Simulation summary

[ωB97X-D3(BJ)] gaseous W(CO)5(SMe2), name: pentacarbonyl(dimethyl sulfide)tungsten: maximum C-W-S angle = 179 deg
[RPBE on r2SCAN+rVV10 geometries] one Cd adatom on free-standing monolayer h-BN with a four-atom hole (one N and its three neighbours) whose 6 rim atoms are replaced by O (remark: the same calculation in r2SCAN+rVV10 missed its lab check): adsorption energy at the most stable site, relative to the isolated atom (positive = bound) = -0.19 eV, relative energy of the permeation transition state (reference: isolated atom) = 2.58 eV, relative energy of the deepest site (zero: adatom on pristine sheet) = 0.07 eV, energy of the penetration transition state referenced to the adatom on the pristine sheet = 2.46 eV
[PBEsol on HSE06 geometries] cubic Y2O3 [Ia-3], Si on Y's site, charge 0, spin 1/2, on the Y site with 6 O at a mean 2.28 Å, about C1 symmetry, nucleus: O with 4 Y at 2.21 to 2.30 Å, 4.17 Å from the atom with the most spin (remark: this charge is never the stable one; the sign means little, as η is near 1): ¹⁷O quadrupole coupling constant = 0.84 MHz
[harmonic transition-state theory on r2SCAN+rVV10//rev-vdW-DF2] AlClI3* → AlClI2* + I* on the Al-terminated NiAl(100) surface (remark: the same calculation in rev-vdW-DF2 missed its lab check on barriers): log10 of the backward rate constant in site⁻¹ s⁻¹ at 300 °C and unit coverages = 10.1
[HSE06-D3(BJ)//r2SCAN+rVV10 with a CCSD(T) cluster correction] Si(110), with one H on each top Si atom, etch step (*Si)(*SiH)2SiI + HI(g) → (*SiH)2SiI2 + *SiH (HI breaking the Si-Si back bond), 1.25 nm² cell (remark: not checked against measurements): ΔE_ads prior to reaction (< 0 when bound) = -0.23 eV, reaction energy ΔEr (product relative to isolated reactants) = -0.29 eV
[r2SCAN] cobalt replacing ruthenium at a Σ9 (221)/[1-10] symmetrical tilt grain boundary in RuAl with the CsCl structure, solute coverage of 3.75 nm⁻² (remark: the functionals differ on the solute's moment): m_Co, magnetic moment of the Co solute = 1.67 μ_B
[ωB97M-V/SMD//B3LYP-D4] Ge–Si bond oxidation by aqueous H2O2/HF in the GeH(SiH3)2-SiH3 cluster model of SiGe, stepwise oxidation by 1 molar preassociated etchant with 3 added explicit waters (remark: this method missed its lab check; ωB97M-V's barriers for Ge and SiGe are far above those from measured etch rates): largest free energy barrier at 25 °C measured from the reactants or any preceding minimum = 126.3 kJ mol⁻¹, log10(k_Eyring/s⁻¹) per bond at 25 °C with 1 mol/L pre-associated etchant = -9.3
[r2SCAN] vacancy on an O site near the interface of SiO2 with polar-face 4H-SiC (structure model 3), 5.2 Å from the C-face 4H-SiC (000-1) interface (interface 2) into the amorphous SiO2, bonded to 2 Si (remark: one site in one model; one charge is only metastable; the same calculation in HSE06 missed its lab check): +1/0 CTL referenced to the 4H-SiC VBM = -0.29 eV
[r2SCAN+rVV10] a bilayer of HfSSe (S-Hf-Se from the bottom) on HfSe2 in AbC CbA stacking, sites lettered from the bottom, anions in capitals, strained to a common lattice (remark: not checked against measurements): stacking energy with respect to AbC AcB = 64.42 meV per unit cell, vertical distance between the nearest atomic planes of adjacent layers = 3.657 Å, potential step ΔV (upper minus lower vacuum) = -69.5 mV
[HSE06 on r2SCAN+rVV10 geometries] tetragonal (P42/nmc) HfO2 with Ba on 6.25% of the cation sites and Nb on 12.5% of the cation sites, stress-free, one quasi-random Hf26Nb4Ba2O64 cell (remark: the same calculation in r2SCAN+rVV10 missed its lab check; the tetragonal cell is distorted, and is tetragonal only on average): energy difference from the polar Pca2_1 phase, E − E(Pca2_1) = -10.6 meV per formula unit
[HSE06] wurtzite aluminium nitride, N-site O next to interstitial H, total spin moment of 0 μB in the +2 charge state and 1 μB in the +1 charge state, with a metastable structure in the +2 charge state (remark: one charge is never the lowest (negative U); the pair isn't bound at some charges): ΔQ (+2/+1) = 1.95 amu^½ Å, largest atom displacement on changing charge state, +2/+1 = 1.01 Å
[r2SCAN] interstitial H at the (-111) twin boundary in monoclinic HfO2, most stable interstitial site, charge +1, one solute atom per 1.32 nm² (remark: not checked against measurements; no finite-size charge correction; the two grains differ in potential): segregation energy referenced to an interstitial site in bulk HfO2 (negative values favor segregation) = -0.87 eV